Computed values

Within LDA on r2SCAN+rVV10 geometries, a free-standing (111) film of 5 cation layers cut from polar orthorhombic (Pca21) Hf0.5Zr0.5O2 (polar axis c, Hf and Zr in alternate planes, with 1 NH3 taken up on each face per 45 Å² cell) (remark: not checked against measurements) is found to have a parent-crystal ΔE vs. bulk monoclinic (P21/c) of 43.3 meV per cation.
Within HSE06 on r2SCAN+rVV10 geometries, a free-standing ZrO2 slab (parent phase: non-polar orthorhombic Pbcn, orientation: (110), cation layers: 3) (Miller indices referred to a 5.0 × 5.6 × 5.2 Å cell, clean surface) (remark: not checked against measurements) is found to have a parent-crystal ΔE vs. bulk monoclinic (P21/c) of 112.1 meV per cation.
Within LDA on r2SCAN+rVV10 geometries, a T-phase (P42/nmc) HfO2 (100) film with 8 layers of metal ions and vacuum on both sides (3 adsorbed HF per face per 37 Å² surface unit cell, indices based on a 3.6 × 3.6 × 5.2 Å unit cell) (remark: not checked against measurements) is found to have a parent-crystal ΔE vs. bulk monoclinic (P21/c) of 114.6 meV per cation.